Simulation summary

r2SCAN meta-GGA run on Nb solute at the Σ5(310)[001] STGB in fcc Rh, most stable site, one solute atom per 0.91 nm² finished: closest Nb-Rh separation at the solute atom = 2.62 angstrom, Bader charge of the Nb solute = 1.53 e, Voronoi cell volume of the Nb solute = 13.8 Å³